{"formula": "Ca2TaZrO6", "sg": "R3", "xc": "PBEsol", "theoretical band gap [eV]": 0.00}